| Formula | Space group | Case | Functional | Cell volume per atom [Å³ per atom] |
|---|---|---|---|---|
| trigonal ordered HfS0.5SeTe0.5 | #156 | (0001) in-plane biaxial strain of +1.2% | PBE+D3(BJ) | 25 |